| compound | space group | system | functional | calculated widest gap near the Fermi level [eV] | calculated gap between filled and empty levels [eV] |
|---|---|---|---|---|---|
| ordered Cs0.5Rb0.5TlI2 | P2/m | point defect Pb_Tl (site 1 of 2), 1 of 8 replaced | GGA-PBEsol | 2.079 | 0.337 |